Simulation summary

Task: estimate the LAK result for Bi3Sr [Pm-3m] (r2SCAN structure) (remark: without dispersion, so weakly bound layers or chains may lie too far apart).
Answer: mean Fermi velocity vF 11.5 ×10⁵ m/s

Task: estimate the DFT-r2SCAN result for BPd3 [Pnma] (r2SCAN structure, axes c < a < b).
Answer: mean Fermi velocity vF 5.49 ×10⁵ m/s

Q: What does DFT-HSE06 give for D022 Al3Hf [I4/mmm] (r2SCAN structure)?
A: The mean Fermi velocity vF is 8.84 ×10⁵ m/s.

Task: estimate the DFT-r2SCAN result for Sn4As3 [R-3m] (r2SCAN structure) (remark: without dispersion, so weakly bound layers or chains may lie too far apart).
Answer: mean Fermi velocity vF 9.60 ×10⁵ m/s